Relaxed structures from a DFT study of the reaction Co(tmeda)Cl2* → Co(CH3N(CH2)CH2CH2N(CH3)CH3)Cl2* + H* on Co/Si-terminated CoSi(100) precovered with 14.1 Si per nm²

They can include metastable forms and reference structures, such as a clean host or a free molecule. Learned potentials proposed many of the starting structures, and made any amorphous part.

A slab (Co64Si86), relaxed in rev-vdW-DF2 with the first 64 atoms held:
150
Lattice="12.4992 0 0 0 12.4992 0 0 0 30" pbc="T T F"
Co 0 2.219 6
Co 6.25 2.219 6
Co 3.125 5.344 6
Co 9.374 5.344 6
Co 0 8.469 6
Co 6.25 8.469 6
Co 3.125 11.594 6
Co 9.374 11.594 6
Si 0.983 0 6.055
Si 7.232 0 6.055
Si 4.107 3.125 6.055
Si 10.357 3.125 6.055
Si 0.983 6.25 6.055
Si 7.232 6.25 6.055
Si 4.107 9.374 6.055
Si 10.357 9.374 6.055
Si 4.687 0.58 6.874
Si 10.937 0.58 6.874
Co 2.468 1.562 6.929
Co 8.718 1.562 6.929
Si 1.562 3.704 6.874
Si 7.812 3.704 6.874
Co 5.593 4.687 6.929
Co 11.842 4.687 6.929
Si 4.687 6.829 6.874
Si 10.937 6.829 6.874
Co 2.468 7.812 6.929
Co 8.718 7.812 6.929
Si 1.562 9.954 6.874
Si 7.812 9.954 6.874
Co 5.593 10.937 6.929
Co 11.842 10.937 6.929
Co 4.687 2.468 8.21
Co 10.937 2.468 8.21
Co 1.562 5.593 8.21
Co 7.812 5.593 8.21
Co 4.687 8.718 8.21
Co 10.937 8.718 8.21
Co 1.562 11.842 8.21
Co 7.812 11.842 8.21
Si 0.58 1.562 8.264
Si 6.829 1.562 8.264
Si 3.704 4.687 8.264
Si 9.954 4.687 8.264
Si 0.58 7.812 8.264
Si 6.829 7.812 8.264
Si 3.704 10.937 8.264
Si 9.954 10.937 8.264
Co 5.344 0 9.139
Co 11.594 0 9.139
Si 3.125 0.983 9.084
Si 9.374 0.983 9.084
Co 2.219 3.125 9.139
Co 8.469 3.125 9.139
Si 0 4.107 9.084
Si 6.25 4.107 9.084
Co 5.344 6.25 9.139
Co 11.594 6.25 9.139
Si 3.125 7.232 9.084
Si 9.374 7.232 9.084
Co 2.219 9.374 9.139
Co 8.469 9.374 9.139
Si 0 10.357 9.084
Si 6.25 10.357 9.084
Co 0.018 2.214 10.422
Co 6.248 2.216 10.411
Co 3.1 5.323 10.409
Co 9.392 5.353 10.437
Co 0.014 8.473 10.421
Co 6.256 8.467 10.41
Co 3.111 11.582 10.437
Co 9.387 11.596 10.439
Si 4.102 3.109 10.471
Si 10.374 3.147 10.48
Si 0.965 6.24 10.507
Si 7.249 6.257 10.489
Si 4.103 9.379 10.472
Si 10.365 9.402 10.49
Si 0.965 12.483 10.515
Si 7.248 12.492 10.488
Si 4.69 0.57 11.271
Si 10.948 0.566 11.319
Co 8.725 1.575 11.314
Si 1.548 3.689 11.31
Si 7.839 3.746 11.254
Co 5.616 4.685 11.298
Si 4.692 6.822 11.256
Si 10.947 6.826 11.309
Co 2.468 7.773 11.343
Co 8.707 7.828 11.333
Si 1.576 9.921 11.318
Si 7.809 9.989 11.281
Co 5.595 10.943 11.322
Co 2.457 1.551 11.355
Co 11.84 4.704 11.406
Co 11.84 10.943 11.425
Co 4.694 2.418 12.621
Co 10.965 2.463 12.583
Si 3.676 4.69 12.609
Co 4.696 8.688 12.574
Co 10.962 8.698 12.586
Si 6.837 1.581 12.67
Co 1.538 5.531 12.707
Co 7.872 5.63 12.72
Si 6.813 7.822 12.743
Co 1.532 11.766 12.707
Co 7.858 11.881 12.714
Si 0.582 1.599 12.774
Si 0.594 7.828 12.756
Si 3.711 10.934 12.753
Si 10.007 4.7 12.87
Si 9.999 10.944 12.895
Si 3.103 0.827 13.447
Co 8.413 3.131 13.446
Si 6.313 3.989 13.381
Si 9.38 1.018 13.482
Co 5.366 6.14 13.474
Si 3.222 7.083 13.496
Si 9.388 7.275 13.476
Co 8.382 9.393 13.475
Si 6.235 10.26 13.46
Co 2.335 3.068 13.621
Si 12.463 3.954 13.64
Co 2.325 9.246 13.57
Si 0.014 10.155 13.641
Co 5.368 12.495 13.56
Co 11.556 0.052 13.734
Co 11.589 6.285 13.744
Si 4.387 3.864 14.847
Si 1.161 6.2 14.928
Si 4.297 9.599 14.924
Si 1.071 12.381 14.919
Si 7.16 0.093 14.995
Si 4.792 1.458 15.171
Si 8.405 4.485 15.223
Si 6.949 6.37 15.165
Si 8.464 10.633 15.342
Si 10.765 1.267 15.622
Si 8.473 2.031 15.607
Si 1.608 3.886 15.637
Si 10.8 7.535 15.611
Si 8.458 8.229 15.591
Si 10.628 5.216 15.672
Si 4.577 6.165 15.721
Si 1.806 10.167 15.654
Si 10.688 11.447 15.695
Si 2.431 1.651 15.751
Si 2.673 7.848 15.815
Si 12.021 9.569 16.013
Si 11.891 3.309 16.06
